We ran rev-vdW-DF2 on r2SCAN+rVV10 geometries on the reaction Si-O + H2O → Si-OH + H-O of one molecule with one Si-O bond in amorphous SiO2 network (bond with the minimum transition-state energy among those sampled) (remark: barely checked against measurements; a learned potential made the glass; probably about 0.2 eV too low, to judge by coupled cluster on molecules; the attacked bond doesn't fully break) and found that its E_act with respect to the molecule's most favorable state next to the bond is 0.70 eV.
When the etch step (*Si)2(*SiI)SiI + HI(g) → (*Si)2SiI2 + *SiHI (HI breaking the Si-Si dimer bond) on Si(100)-(2×1), with one I on each dimer atom (1.18 nm² cell) is calculated with r2SCAN+rVV10 (remark: this method missed its lab check on barriers; a lower path may exist; includes the strain of a crowded layer), the activation energy from the adsorbed state is 2.36 eV, the transition-state energy relative to the separated reactants is 2.13 eV, the reverse activation barrier relative to an intermediate is 1.01 eV and the largest cumulative energy rise between any state and a later one on the reaction pathway is 2.36 eV.